According to BEEF-vdW, Cs₂AgF₄ [Cmce] has a site-resolved spin magnetic moment of Ag of 0.51 μB.